First-principles data

| Compound | Space group | Case | Method | DMFT-calculated reflectivity R at λ = 200 nm [%] | Optical absorption coefficient α at λ = 200 nm (DMFT) [per μm] | DMFT absorption onset (α = 5 μm⁻¹) in the insulating state [eV] | Fraction of incident solar energy absorbed by the 200 nm insulating layer in DMFT [%] |
|---|---|---|---|---|---|---|---|
| rhombohedral LiCa3OsO6 | R-3c | double counting: following, kelvin: 600, wavelength: 200 | r2SCAN+DMFT at 600 K with no U on the anions | 13 | 12.9 | 0.7 | 45 |